First-principles data

Crystal & Space group & Method & Magnetic moment [μB/atom] \\
\hline
MoCrF$_7$ & C2 & r2SCAN+U+rVV10 & 0.00 \\